First-principles data

Compound & Space group & System & Method & Remark & Result \\
\hline
Pd₇Bi₂ & P4₂/mnm, tetragonal & - & r2SCAN & - & absorption cross section per particle volume (C_abs/V) for a small sphere immersed in water, 400 to 700 nm 17 μm²/μm³; absorption cross section per particle volume (C_abs/V) for a small sphere immersed in water, 700 to 1350 nm 4.5 μm²/μm³ \\
SrCo2Al9 & I41/amd & - & r2SCAN & - & absorption cross section per particle volume (C_abs/V) for a small sphere immersed in water, 400 to 700 nm 11 μm²/μm³; absorption cross section per particle volume (C_abs/V) for a small sphere immersed in water, 700 to 1350 nm 3.9 μm²/μm³ \\
RaSrI₄ & R-3m, rhombohedral & - & r²SCAN+rVV10 & - & Vzz at the Ra nucleus -0.92 ×10²¹ V/m²; EFG asymmetry (Ra) 0.00; Vzz at the Sr nucleus -0.64 ×10²¹ V/m²; EFG asymmetry (Sr) 0.00; absolute value of eQV_zz/h at the strontium nucleus 4.69 MHz; highest Sr NQR frequency 0.781 MHz \\
YZrIrO₆ & P-31c, trigonal & - & r2SCAN & - & cohesive energy per atom with spin-orbit coupling (SOC) 6.26 eV per atom \\
MnFe₂Zn₆ & C2/m, monoclinic & - & r2SCAN & - & ρλ along the worst axis 13.7 ×10⁻¹⁶ Ω m²; degree of transport spin polarisation 70 % \\
Zn₂ScAsO₆ & C2/c, monoclinic & - & r2SCAN & - & B/G 2.77; longitudinal sound velocity vL 6.82 km s⁻¹; transverse speed of sound 3.37 km s⁻¹; mean sound velocity vm 3.78 km s⁻¹; θD 505 K; glass limit of κ_lat 1.5 W/(m·K) \\
Mg₂Ga₂SeS₄ & P-3m1, trigonal & - & r²SCAN+rVV10 & - & mean Mg Bader volume 5.6 Å³; mean Ga Bader volume 12.9 Å³; mean Se Bader volume 32.2 Å³; mean S Bader volume 29.0 Å³ \\
Ir₅CuGa₆ & P2/m, monoclinic & - & r2SCAN & - & mean Ir Bader volume 18.4 Å³; mean Cu Bader volume 11.9 Å³; mean Ga Bader volume 10.5 Å³ \\
Ru₂AuAl₃ & P4/mmm, tetragonal & - & r2SCAN & - & modulus of rigidity (G) 102 GPa; E-modulus 259 GPa; ν 0.27; mass per unit volume 9.47 g/cm^3; modulus of hydrostatic compression 192 GPa; universal anisotropy 0.07 \\
RbPrBeF6 & P21/m & - & HSE06 & 4f levels left out & calculated minimum vertical gap between the valence and conduction bands 9.62 eV \\
Sc4RuCu & P4/mmm & - & r2SCAN & - & real part of the dielectric constant at a wavelength of 633 nm -2.6; Im(ε) at 633 nm 13 \\
NpPd₂Au₃ & Imm2, orthorhombic & 237Np Mössbauer parameters & r2SCAN & - & δ(Np) relative to NpAl₂ 18 mm/s \\
LiSc2TaO6 & R3 & - & r²SCAN shifted to the HSE06 gap & - & photon energy hν at the 1 per micron onset of direct absorption 6.02 eV; calculated blueshift of the absorption onset from the bandgap 0.07 eV; photon energy hν at the 10 per micron onset of direct absorption 6.04 eV; α_direct at λ = 589 nm 0.00 per μm; photovoltaic efficiency limit of a 0.5 μm film from direct optical transitions 0.0 % \\
MnZn₆ & Fm-3m, cubic & - & r2SCAN & - & modulus of rigidity (G) 46.5 GPa; E-modulus 117 GPa; ν 0.26; mass per unit volume 7.06 g/cm^3; modulus of hydrostatic compression 82.7 GPa; universal anisotropy 0.96 \\
PdSnSe₂ & Pmn2₁, orthorhombic & - & r2SCAN & - & average imaginary part of the interband relative permittivity (800–2500 nm) 22 \\
La₂PdZrS₅ & Cmc2₁, orthorhombic & - & r2SCAN & - & La 5d partial density of states at the Fermi level per eV per La atom 0.020; La 4f partial density of states at the Fermi level per eV per La atom 0.014; Pd 4d partial density of states at the Fermi level per eV per Pd atom 0.15; Zr 4d partial density of states at the Fermi level per eV per Zr atom 0.12; S 3p partial density of states at the Fermi level per eV per S atom 0.033 \\
Rb₃NaU₃S₈ & R-3m, rhombohedral & - & r²SCAN+rVV10 & - & volume magnetization μ0M 0.16 T \\
CrRe₂O₈ & C2/m, monoclinic & - & r²SCAN+U+rVV10 & - & m*e (∥ layers) 0.79 m0; n-type DOS effective mass 1.2 m0; effective density of states for electrons at T = 300 K 3.3e+19 cm⁻³; CB1–CB2 separation within the CBM spin channel 0.34 eV; effective hole mass 7.5 m0; in-plane hole mass 5.1 m0 \\
Ba₃ZnGa & Cmcm, orthorhombic & - & r²SCAN+rVV10 & - & ρλ along the worst axis 106 ×10⁻¹⁶ Ω m² \\
Ba₄Zn₆F₁₉ & I23, cubic & - & r2SCAN & - & average imaginary part of the interband relative permittivity (800–2500 nm) 0.40 \\
LiGd₂AsS₂ & Immm, orthorhombic & - & HSE06 & - & calculated energy gap 1.33 eV \\
CaIn5Al & P4/mmm & - & r2SCAN & - & reflectance (λ = 450 nm) 71 %; reflectance (λ = 550 nm) 72 %; reflectance (λ = 633 nm) 79 %; reflectance (λ = 650 nm) 80 % \\
BaPd5Bi3 & Cmcm & - & r2SCAN & - & Ba 5d partial density of states at the Fermi level per eV per Ba atom 0.41; Pd 4d partial density of states at the Fermi level per eV per Pd atom 0.30; Bi 6s partial density of states at the Fermi level per eV per Bi atom 0.042; Bi 6p partial density of states at the Fermi level per eV per Bi atom 0.51 \\
Li₂TiOsO₆ & R3, rhombohedral & - & r2SCAN & - & calculated band-gap energy (incl. SOC) 0.00 eV \\
Sr₂ErCu₂GaO₇ & Ima2, orthorhombic & - & r²SCAN+U & - & 4p-projected electron count per Ga site in the occupied bands 0.8; occupied Ga 4p band center relative to the valence band maximum -3.27 eV; 2p-projected electron count per O site in the occupied bands 5.1; occupied O 2p band center relative to the valence band maximum -2.53 eV \\
EuAuIn₂ & Cmcm, orthorhombic & - & r2SCAN & - & magnetization M 1.77 Bohr magnetons per atom \\
K₂Ir(NH₃)Cl₅ & Pnma, orthorhombic & - & r2SCAN & - & shortest N–H bond length 1.02 Å; shortest Ir–N bond length 2.04 Å; shortest H–Cl bond length 2.33 Å; shortest Ir–Cl bond length 2.36 Å; shortest K–Cl bond length 3.17 Å \\
CaZnSi₃O₈ & P-1, triclinic & - & r2SCAN & - & ⟨q_Bader⟩(Ca) 1.67 e; ⟨q_Bader⟩(Zn) 1.36 e; ⟨q_Bader⟩(Si) 3.34 e; ⟨q_Bader⟩(O) -1.63 e \\
Sr₂Cu₄SnGe₃ & P-4m2, tetragonal & - & r2SCAN & - & 4s-projected electron count per Ge site in the occupied bands 1.6; centroid of the occupied Ge 4s PDOS (EF = 0) -8.47 eV; 4p-projected electron count per Ge site in the occupied bands 3.5; centroid of the occupied Ge 4p PDOS (EF = 0) -2.70 eV \\
HfRhCuIn & F-43m & - & r2SCAN & - & modulus of rigidity (G) 47.6 GPa; E-modulus 130 GPa; ν 0.37; mass per unit volume 11.6 g/cm^3; modulus of hydrostatic compression 161 GPa; universal anisotropy 1.4 \\
NaEuTlSn & F-43m & - & r2SCAN & - & DOS at EF with SOC 0.20 per eV per atom \\
Nb₃W₂Mo & Imma, orthorhombic & - & r2SCAN & - & interband ε2 at 3 eV 21; interband ε2 at 5 eV 22 \\